{"compound": "Pd3NiGa4", "space_group": "R3, No. 146", "system": "point defect Zn_Ga (next to 6 Ga, 1 Ni and 6 Pd), doped with 12.5% zinc", "method": "r2SCAN meta-GGA", "lattice constant a [angstrom]": 6.860, "unit cell dimension c [angstrom]": 8.319, "average of the 13 shortest interatomic distances from the doping site [angstrom]": 2.766, "ΔV_atom/V_atom [%]": -0.284}
{"compound": "Sc2SnN", "space_group": "P63/mmc", "system": "(11-20) surface, 6.5 Å film", "method": "DFT-LDA", "E_vac − EF [eV]": 3.29}
{"compound": "ordered MoS0.5SeTe0.5", "space_group": "R3m, No. 160", "system": "neutral point defect S_Te, 24-atom simulation cell, with respect to the elemental phases", "method": "vdW-DF3-opt2", "remark": "doubtful: it includes the strain energy of another functional's geometry", "ΔEf [eV]": -1.54}
{"compound": "Al5N4As", "space_group": "Cm, No. 8", "system": "neutral point defect V_Al (next to 3 N), periodic cell with 30 atoms", "method": "mBEEF", "density of states within about 0.4 eV of the Fermi energy [states/eV per atom]": 0.193}
{"compound": "(11-20) HfTaCN surface", "space_group": "P3m1, No. 156", "system": "6.2 Å thick layer", "method": "r2SCAN meta-GGA", "E_vac − EF [eV]": 3.90}
{"compound": "(100) LaOsGe3 surface", "space_group": "I4mm, No. 107", "system": "13.2 Å thick layer", "method": "rMS-RPBEl", "E_vac − EF [eV]": 3.98}
{"compound": "Si5C", "space_group": "P2/m, No. 10", "system": "neutral point defect He_i, periodic cell with 24 atoms", "method": "r2SCAN meta-GGA", "maximum change in position of a host atom [angstrom]": 0.086}
{"compound": "InGa5AlSb7", "space_group": "Cm", "system": "neutral Ga vacancy (site 5 of 5), 28-atom cell, from the pure elements", "method": "HSE06 hybrid DFT", "remark": "doubtful: it includes the strain energy of another functional's geometry", "ΔEf [eV]": 3.09}
{"compound": "NiAl3", "space_group": "Pnma, No. 62", "system": "point defect Pb_Al (3-fold site), 1 out of 24", "method": "DFT-LDA", "remark": "doubtful: it includes the strain energy of another functional's geometry", "substitutional energy [eV]": 2.11}
{"compound": "(100) ordered In0.6Al0.4Sb surface", "space_group": "I-4m2, No. 119", "system": "9.0 Å thick layer", "method": "DFT-LDA", "remark": "doubtful: it includes the strain energy of another functional's geometry", "surface energy [J/m²]": 0.58}
{"compound": "Ga4Al2PAs5", "space_group": "Pm, No. 6", "system": "neutral point defect V_As (site 5 of 5), periodic cell with 24 atoms", "method": "r2SCAN meta-GGA", "theoretical max. energy gap near EF [eV]": 0.205, "theoretical energy separation between the highest filled and lowest empty states [eV]": 0.000}
{"compound": "(110) Ir4RhAl5 surface", "space_group": "P4/mmm, No. 123", "system": "8.5 Å thick layer", "method": "DFT-LDA", "E_vac − EF [eV]": 5.19}
{"compound": "(110) Ag3Al7 surface", "space_group": "C2/m, No. 12", "system": "11.5 Å thick layer", "method": "vdW-DF-C09", "E_vac − EF [eV]": 3.95}
{"compound": "Rb2CaCdF6", "space_group": "Fm-3m, No. 225", "system": "point defect Al_Cd, 1 out of 4", "method": "DFT-LDA", "remark": "doubtful: it includes the strain energy of another functional's geometry", "substitutional energy [eV]": -2.66}
{"compound": "LaY4Al2", "system": "(11-20) slab, ≈8-Å-thick layer with the outermost Al substituted by In, indices in the ordered crystal's lattice basis", "method": "DFT-LDA", "density of states within about 0.2 eV of the Fermi energy [states/eV per atom]": 1.243}
{"compound": "orthorhombic LaTaO4", "system": "point defect Ir_Ta, 1 out of 4", "method": "HSE06 hybrid DFT", "remark": "doubtful: two programs disagree under PBEsol", "maximum atom-resolved spin moment [μ_B]": 0.944}
{"compound": "(100) Ta2NbW5 surface", "space_group": "I4/mmm, No. 139", "system": "4.5 Å thick layer", "method": "HSE12s", "theoretical electronic band gap [eV]": 0.00}
{"compound": "FePt2", "space_group": "I41/amd, No. 141", "method": "PBEsol+DMFT", "largest long-lived d-shell local moment in the paramagnetic state [μ_B]": 2.740, "largest equal-time local magnetic moment of any d shell [μ_B]": 2.926}
{"compound": "ordered Sc0.5Al0.5N", "space_group": "P2/m, No. 10", "system": "neutral point defect V_Sc (site 1 of 2), 24-atom simulation cell, with respect to the elemental phases", "method": "HSE06 hybrid DFT", "remark": "doubtful: it includes the strain energy of another functional's geometry", "ΔEf [eV]": 10.01}
{"compound": "Ni6AuZn5", "space_group": "P2/m", "method": "r2SCAN meta-GGA", "lattice constant a [angstrom]": 4.230, "unit-cell parameter b [angstrom]": 5.458, "unit cell dimension c [angstrom]": 6.321}
{"compound": "ordered W0.5Mo0.5S2", "space_group": "Pc, No. 7", "system": "freestanding sheet, 1 ML", "method": "HSE06+D3", "cleavage energy Ecl [J/m²]": 0.35}
{"compound": "In5AlAs3Sb3", "space_group": "Amm2, No. 38", "system": "neutral point defect V_In (5-fold site), periodic cell with 24 atoms", "method": "DFT-LDA", "density of states within about 0.4 eV of the Fermi energy [states/eV per atom]": 0.377}
{"compound": "(10-10) V4Au2CN surface", "space_group": "P-3m1, No. 164", "system": "10.1 Å thick layer", "method": "HSE06 hybrid DFT", "E_vac − EF [eV]": 3.56}
{"compound": "ordered HfMo0.5W0.5S2Te2", "space_group": "Cm, No. 8", "method": "rev-vdW-DF2", "density [g/cm3]": 7.576, "mean distance to the closest neighbouring atom [angstrom]": 2.590, "lattice constant a [angstrom]": 27.18, "unit-cell parameter b [angstrom]": 3.494, "unit cell dimension c [angstrom]": 6.034, "angle between the a and c axes of the conventional cell [deg]": 102.7}